Simulation summary

LiF(100), ligand transfer F* + BFCl2 → Cl* + BF2Cl, which hands Cl to a top Li atom (originally bonded to 5 F), 1.18 nm² cell by ωB97M-V//r²SCAN+rVV10 (remark: r2SCAN+rVV10 missed its lab check on barriers; a higher saddle may lie on the way; a lower path may exist; the saddle covers only a later part of the step; the saddle covers only part of the step) -> barrier for the reverse step, starting from the adsorbed products 0.37 eV
SiH2(NHtBu)2 adsorbed on hydroxylated bixbyite In2O3(111), with 3.4 bridging OH per nm², 0.56 intact molecules per nm² by RPBE-D3//r²SCAN+rVV10 (remark: not checked against measurements; at best metastable, as a reacted form is lower in r2SCAN+rVV10) -> electronic adsorption energy ΔE<sub>ads</sub>, exothermic negative -1.26 eV
initially bare NbN(100), after adsorbing 1.3 H per nm², reaction H(g) → H(surface), 0.78 nm² cell by r²SCAN+rVV10 (remark: not checked against measurements) -> average ΔE of reaction over the coverage range from zero to the present coverage -2.40 eV
clean (110) surface of tungsten, band of the in-plane vibration of H bonded to three W (the lower in wavenumber of 2 such; one mode per cell) at the reacting site after the step EtSH → SEt* + H* (EtSH dissociates at a bond to H), cell area 1.1 nm² by PBEsol (remark: such values missed their lab check in r2SCAN+rVV10; the product may have lower forms) -> harmonic vibrational frequency 753 cm⁻¹
rock salt magnesium oxide, H in an interstitial position paired with a Ga substitutional on Mg, -1 charge state, S = 1/2, near-C3v symmetry by HSE06 (remark: this charge is never the stable one) -> spin population summed over all Ga atoms 0.41 electrons, spin population summed over all H atoms 0.10 electrons, spin population summed over all Mg atoms 0.07 electrons, spin population summed over all O atoms 0.43 electrons
otherwise uncovered (110) surface of GaP, reaction In(CH3)2* → InCH3* + CH3* (decomposition of an adsorbed fragment; the group's CH3 moves to a surface Ga atom that is three or more bonds from its site, and its In atom bonds to a surface Ga atom that is three or more bonds from its site) at two bonded surface atoms (Ga-CH3 and P-In(CH3)2), 1.25 nm² surface cell by ωB97M-V//r²SCAN+rVV10 (remark: r2SCAN+rVV10 missed its lab check on barriers) -> activation barrier 0.63 eV, activation energy of the reverse reaction 0.18 eV
aqueous oxidation of the Si-Si bond of Si(OH)3-SiH2BH3⁻ (a cluster model of boron-doped silicon) by peracetic acid, with 3 extra water molecules treated explicitly, 1 mol L⁻¹ etchant, oxidation via a multistep mechanism by LC-ωPBE-D3(BJ)/SMD//B3LYP-D4 (remark: this method missed its lab check; in ωB97M-V/SMD it lies below a neighboring minimum, so is no barrier from that side) -> ΔG of TS2 vs. separated reactants (H transfer, 25 °C) 80.6 kJ/mol
additional F atom in a-Ta<sub>50</sub>N<sub>32</sub>O<sub>18</sub>, averaged over supercells, no ZPE correction by RPBE on rescaled r²SCAN geometries (remark: not checked against measurements; a cell of the glass isn't fully settled; the settled glass's own saddles weren't calculated, which makes the barrier unsure; for H in metallic glasses such barriers are mostly above the measured ones; a learned potential made the glass) -> activation energy for permeation per atom relative to F<sub>2</sub> gas -0.85 eV